{"formula": "Zr5TaC6", "sg": "C2/m", "xc": "DFT-r2SCAN", "shear modulus [GPa]": 190, "Young's modulus [GPa]": 454}